Computed values

Q: What does PBEsol give for Y4AuZn2Al (#166)?
A: The resistivity at 300 K is 60.6 μΩ cm.

Q: What does PBEsol give for Ta4GaInC2 (#187)?
A: The resistivity at 300 K is 20.9 μΩ cm.

Q: What does PBEsol give for HfTaAl (Ima2) (on the lattice of HfTaGa)?
A: The resistivity at 300 K is 49.7 μΩ cm.

Task: estimate the r2SCAN result for HfZrN (#156).
Answer: resistivity at 300 K 57.6 μΩ cm

Task: estimate the r2SCAN result for Hf2Ga (#140).
Answer: resistivity at 300 K 36.3 μΩ cm

Task: estimate the PBEsol result for YMo5 (P4/mmm).
Answer: resistivity at 300 K 14.2 μΩ cm

Q: What does PBEsol give for WRu2VC4 (Pmm2)?
A: The resistivity at 300 K is 16.4 μΩ cm.

Q: What does PBEsol give for Li2BaMg2Si2 (#166) (remark: doubtful)?
A: The resistivity at 300 K is 69.9 μΩ cm.

Q: What does r2SCAN give for NbPd6Zn (#123)?
A: The resistivity at 300 K is 18.3 μΩ cm.

Task: estimate the r2SCAN result for NbAl (#65).
Answer: resistivity at 300 K 10.0 μΩ cm

Task: estimate the PBEsol result for Rh2NiIn4 (#139).
Answer: resistivity at 300 K 17.0 μΩ cm

Task: estimate the r2SCAN result for Au (-1.5% uniaxial strain parallel to [001]) (remark: doubtful: the k-mesh, or the interpolation on it, may be too coarse).
Answer: resistivity at 300 K 2.9 μΩ cm
In experiments on unstrained Au (fcc, Fm-3m), the resistivity is 2.35 μΩ cm (293 K).

Task: estimate the PBEsol result for Ti2NbC2 (#15).
Answer: resistivity at 300 K 24.4 μΩ cm

Task: estimate the r2SCAN result for RuO2 (#205).
Answer: resistivity at 300 K 20.5 μΩ cm
In experiments on RuO2 (rutile, P42/mnm), the resistivity is 35 μΩ cm (300 K).

Q: What does PBEsol give for Pt2Ge (#139)?
A: The resistivity at 300 K is 6.0 μΩ cm.

Task: estimate the r2SCAN result for Ba2Rh (#164) (lattice parameters set to Ba2Au values).
Answer: resistivity at 300 K 74.9 μΩ cm

Task: estimate the PBEsol result for Ru2Pt (#194).
Answer: resistivity at 300 K 12.3 μΩ cm

Task: estimate the r2SCAN result for HfZr2C2 (#166) (lattice parameters set to HfTi2C2 values).
Answer: resistivity at 300 K 14.6 μΩ cm

Q: What does r2SCAN give for CoNi2AgAl4 (#123)?
A: The resistivity at 300 K is 12.1 μΩ cm.

Q: What does PBEsol give for ZrHf3C4 (Cmmm)?
A: The resistivity at 300 K is 14.8 μΩ cm.

Task: estimate the PBEsol result for Y2Sc6N (#225).
Answer: resistivity at 300 K 97.0 μΩ cm

Task: estimate the r2SCAN result for rock salt TaC (sheared by +0.75% between the [001] and [110] axes) (remark: doubtful).
Answer: resistivity at 300 K 19.8 μΩ cm
When unstrained TaC (fcc, Fm-3m) is measured, the resistivity is 30 μΩ cm (293 K).

Task: estimate the PBEsol result for ZrGa2Ge (#139).
Answer: resistivity at 300 K 27.8 μΩ cm

Q: What does r2SCAN give for Sr2OsGa (#160)?
A: The resistivity at 300 K is 23.9 μΩ cm.

Task: estimate the PBEsol result for Ta2Zr2VN5 (#187) (lattice parameters set to Ta2Nb2VN5 values).
Answer: resistivity at 300 K 28.5 μΩ cm

Q: What does PBEsol give for BaMgAu2Ga (#119)?
A: The resistivity at 300 K is 25.4 μΩ cm.

Q: What does r2SCAN give for SrMgTiPt2 (#119)?
A: The resistivity at 300 K is 53.0 μΩ cm.

Task: estimate the r2SCAN result for Ni2Si (Pmmn) (on the lattice of Ni2Ge).
Answer: resistivity at 300 K 17.3 μΩ cm
In the lab, unstrained Ni2Si (orthorhombic, Pnma) shows a resistivity of 25 μΩ cm (approximate).

Q: What does r2SCAN give for PdB (#129)?
A: The resistivity at 300 K is 15.2 μΩ cm.

Task: estimate the r2SCAN result for BaAl4Ge2Si (#123).
Answer: resistivity at 300 K 25.8 μΩ cm

Q: What does PBEsol give for CoNiSn4 (P4/mmm)?
A: The resistivity at 300 K is 10.7 μΩ cm.

Task: estimate the PBEsol result for Ti2Si (P4/nmm).
Answer: resistivity at 300 K 43.5 μΩ cm